Compound & Case & Functional & Remark & Smallest-magnitude principal value of the ²⁷Al hyperfine tensor [MHz] & ²⁷Al principal hyperfine constant Aii (middle in magnitude) [MHz] & Principal ²⁷Al hyperfine coupling of largest magnitude [MHz] \\
\hline
aluminum nitride (AlN) & germanium incorporated on the aluminum sublattice complexed with lithium incorporated on the aluminum sublattice, charge 0, spin 1/2, about Cs symmetry, nucleus: Al with 4 N at 1.87 to 1.90 Å, 1.89 Å from the atom with the most spin & HSE06 & the isotropic part lacks core polarization & -25.2 & -28.0 & -28.9 \\